First-principles data

| crystal | symmetry | case | functional | remark | result | measured |
|---|---|---|---|---|---|---|
| rutile F$_2$Ni | P4$_2$/mnm, #136 | - | mBJ | - | largest spin moment on one atom 1.858 μB | ordered moment = 2 μB (tetragonal, for Ni, 23 K) |
| Pd5Ge2Si3 | C2/m | at 4 GPa | PBEsol | - | longest distance from Pd to its first shell of neighbours 2.910 Å; change in volume -2.701 % | - |
| SeTeTi | - | 2D sheet | PBE | - | mean distance to the nearest neighbour 2.629 Å; height between the outermost atoms 3.279 Å; lattice constant a 3.647 Å; mean distance from the Ti site to its 6 nearest neighbours 2.674 Å | - |
| TaSbO5 | I4mm | at 20 GPa | PBEsol | - | change in volume -15.88 % | - |
| BiSbS3 | R3m | - | LDA | - | energy of formation -0.5 eV/atom | - |
| Al4Sb3As | P-43m | - | PBEsol | - | mean electron mass 0.17 m_e | - |
| InMg$_5$ | P-62m, #189 | +0.75% uniaxial strain along [0001] | PBE | - | energy relative to the unstrained cell 0.259 meV/atom; uniaxial stress, positive in tension 0.263 GPa | - |
| MoS$_4$Ti | P-6m2, #187 | - | r2SCAN+D3(BJ) | - | energy of formation -1.2 eV/atom | - |
| Ga3NP2 | P3m1 | - | WC | doubtful: it includes the strain energy of another functional's geometry | energy of formation -0.2 eV/atom | - |
| CoNi$_2$PtSi$_4$ | Pm, #6 | - | r2SCAN | - | density of states within about 0.2 eV of the Fermi level 0.279 states/eV per atom | - |
| Cd$_2$F$_6$Zn | P-3m1, #164 | - | PBEsol | - | bulk modulus 112 GPa | - |
| NbO$_4$V | Cmmm, #65 | - | optB86b-vdW | not the ground state; doubtful | density of states within about 0.4 eV of the Fermi level 0.676 states/eV per atom | - |